Computed values

Au3LuPd (space group Cm, no. 8) | r2SCAN meta-GGA | cell volume per atom 18.0 Å³/atom
GeNi2SiTi2 (space group Pmc21, no. 26) | vdW-DF-cx (remark: doubtful: it includes the strain energy of another functional's geometry) | enthalpy of formation -0.78 eV atom⁻¹
TiTa2NbC4 (space group P4mm) | r2SCAN+SOC | electronic DOS in a window of about ±0.4 eV centered on the Fermi energy 0.307 states/eV per atom
CHf2N2Nb2(010) surface (space group Imm2, no. 44), 11.2 Å thick | HSE06 hybrid DFT (remark: doubtful: it includes the strain energy of another functional's geometry) | γ_surf 1.71 J/m2
Ag2Au9Cu (space group Cmmm, no. 65) | HISS | electronic DOS in a window of about ±0.4 eV centered on the Fermi energy 0.215 states/eV per atom | mixing energy relative to Au3Cu and Au3Ag in the P4/mmm structure 12.63 meV/atom
ZrPtSi (space group P-62m), (10-10) surface, 15.1 Å film | r2SCAN meta-GGA | average nearest-neighbour interatomic distance 2.554 Å | film thickness (nucleus to nucleus) 13.72 Å | closest atom–atom distance 2.360 Å
tetragonal CsO2(001) surface, 14.3 Å thick | rev-vdW-DF2 (remark: doubtful: it includes the strain energy of another functional's geometry) | γ_surf 0.19 J/m2
MoS8Ta2V (space group Pmm2, no. 25), S_Ta (q = 0) center (site 1 of 2), supercell of 24 atoms | PBEsol+DMFT | max. long-lived d moment (PM state) 0.831 μB | largest equal-time local magnetic moment of any d shell 1.927 μB
MoSi2-type AlAu2 (space group I4/mmm, no. 139), Ga_Al center, 1 in every 16 substituted | r2SCAN meta-GGA | unit-cell parameter a 3.340 Å | unit cell dimension c 8.830 Å | mean distance between the dopant and its 14 nearest neighbours 2.968 Å | change in average atomic volume 0.243 %
Ge8Si7Sn (space group P-4m2, no. 115), B_Si center (site 3 of 4), 1 in every 14 substituted | SevenNet-0 (machine-learned potential) | substitution energy 1.11 eV
Al2CoCu3Ti2 (space group Pm, no. 6), In_Al center (5-fold site), 25% In doping | GGA-PBEsol | electronic DOS in a window of about ±0.4 eV centered on the Fermi energy 0.701 states/eV per atom
BaMo6Te6 (space group P-6, no. 174), Te_Mo (q = 0) center (site 1 of 2), pure-element reservoirs, 26-atom supercell | GGA-PBEsol | defect formation enthalpy ΔH_f 2.30 eV